Computed values

## a Si dangling bond (backed by two O and one Si) near the interface of SiO2 on Si0.75Ge0.25(110) strained to Si, 1.4 Å into the amorphous SiO2 from interface 1, total charge 0, reaction: Si-H + NH3 → Si-NH2 + H2
r2SCAN results
remark: one path at one site in one model; an end point may not be fully relaxed; not checked against measurements
energy of the initial state with respect to a lone neutral passivated site and a free NH3 molecule: 0.23 eV
E_final − [E(isolated neutral passivated site) + E(NH3, gas)]: 0.20 eV

## an As dangling bond (backed by one Al, one Ga and one In) near the interface of Al2O3 on As-terminated In0.5Ga0.5As(001), 1.0 Å into the In0.5Ga0.5As from interface 2, the lower As-terminated (001) face of In0.5Ga0.5As against Al2O3, total charge 0, reaction: As-H + NH3 → As-NH2 + H2
HSE06 results
remark: one path at one site in one model; an end point may not be fully relaxed; not checked against measurements
energy of the initial state with respect to a lone neutral passivated site and a free NH3 molecule: 0.32 eV

## Si DB backed by three O atoms near the Si0.5Ge0.5(001)/SiO2 interface, Si0.5Ge0.5 strained to Si, 3.6 Å into the amorphous SiO2 from interface 2, total charge 0, reaction: Si-H + NH3 → Si-NH2 + H2
r2SCAN results
remark: one path at one site in one model; the reactants have a lower arrangement; not checked against measurements
energy of the initial state with respect to a lone neutral passivated site and a free NH3 molecule: 0.00 eV